Computed values

HCl* dissociation to Cl* + H* on Cl-precovered (5.2 nm⁻²) Si-terminated TaSi2(10-12) (1.53 nm² cell) was studied in optB88-vdW//rev-vdW-DF2 (remark: the same calculation in rev-vdW-DF2 missed its lab check on clean surfaces' barriers; any barrier to entering the layer is left out), where its saddle-point energy with respect to the gaseous reactant equals -0.05 eV.

ZnO (P63mc) with Cd on 1.39% of the Zn sites (5.9×10²⁰ cm⁻³) (periodic array of neutral dopants, at the undoped r2SCAN lattice, no spin-orbit coupling) was studied in LAK on r²SCAN geometries (remark: not checked against measurements), where its doped-to-undoped conduction band velocity ratio at the filling level for one electron per dopant, corrected for supercell band folding equals 1, its Bloch spectral weight of the unfolded CB where EF would lie if each dopant donated one electron equals 99 %, its site-projected CB weight on Cd (at the filling level for 1 electron/dopant) equals 1.8 % and its projected weight of the undoped conduction band on the atom to be replaced, at the level one electron per dopant would reach equals 0.7 %.

Within HSE06, the Ge_Zr–Nb_Zr center in monoclinic ZrO2 (P21/c) (charge -2, spin 1/2, about C1 symmetry, nucleus: O with 1 Ge at 1.98 Å, 1 Nb at 2.00 Å and 1 Zr at 2.05 Å, 2.0 Å from the atom with the most spin) is found to have an isotropic ¹⁷O hyperfine constant A_iso of 2.90 MHz, an anisotropic ¹⁷O hyperfine coupling constant b (A∥ = a + 2b) of -1.31 MHz, an electric quadrupole interaction constant eQV_zz/h of O-17 of 1.44 MHz, an asymmetry parameter of the electric-field-gradient (EFG) tensor of 0.48, a spin density integrated over the atom's Voronoi cell of 0.006 electrons and a p contribution to the site's PAW-sphere spin magnetisation of -0.008 electrons.

Within HISS, a Ga vacancy holding 2 added H near the Al2SiO5-on-GaN(0001) interface (3.5 Å into the GaN from interface 1, the Ga face, (0001), of GaN against Al2SiO5) (remark: one site in one model; includes a wider rearrangement of the stack; an unsure charge correction; the same calculation in HSE06 missed its lab check) is found to have an Et − Ev (+5/+4), GaN of 0.41 eV, an Et − Ev (+4/+3), GaN of 1.05 eV, an Et − Ev (+3/0), GaN of 1.69 eV and an Et − Ev (+3/-1), GaN of 1.71 eV.

Within CCSD(T)//ωB97X-D3(BJ), the gas-phase abstraction Si(CH3)3(N(CH3)2) + Br → Si(CH2)(CH3)2(N(CH3)2) + HBr is found to have a molar reaction enthalpy ΔrH at T = 298 K of 55.7 kJ/mol.

Within r2SCAN, nickel impurity atoms dissolved in TaN (P-62m) (rich limits set by the pure elements or spontaneous vacancies, ignoring other compounds) (remark: this method missed its lab check; may not be converged with the cell's size; this route is in doubt) is found to have an equilibrium activation energy Q for diffusion via Ta vacancies in the Ta-rich limit, measured from its lowest-energy site of 6.42 eV and an equilibrium activation energy for diffusion by the Ta vacancy mechanism, relative to its most stable site (N-rich limit) of 3.72 eV.

Within r2SCAN, carbon on the antimony sublattice at the Ga-core 30° Shockley partial dislocation in GaSb (F-43m) (Burgers vector 1/6⟨112⟩, line along ⟨110⟩, glide plane (111), core structure: glide set, with its core atoms paired along the line, one defect per 17.3 Å of line) is found to have a shortest interatomic distance to C at the core in charge state -1 of 2.04 Å, a net atomic charge of C at the dislocation core from Löwdin population analysis, charge state -1 of -0.72 e, a distance r from the core center, most stable site, charge state -1 of 6.7 Å and an excess Voronoi volume of its most stable site in the clean dislocation core, for charge state -1 of -2.5 %.

Within r2SCAN, an O atom (bonded to 3 Ga; 3.38 Å from the defect) at an O vacancy holding one H (charge +1; as H on metal; the missing O was bonded to 2 Ga and 1 Zn; nearest metals Ga at 1.7 Å, Zn at 1.8 Å, Ga at 3.0 Å, Zn at 3.3 Å and Ga at 3.5 Å) in amorphous GaZnO_x (Ga/Zn = 2/1) (remark: not checked against measurements; a learned potential made the glass; without the cell's charged background, about 0.2 eV higher per unit of positive charge; with the core hole its sign may differ) is found to have an initial-state O 1s core-level binding energy shift relative to the O average in the defect-free film of 0.31 eV and an O 1s BE shift (initial state only, same atom, defective minus pristine) of -0.10 eV.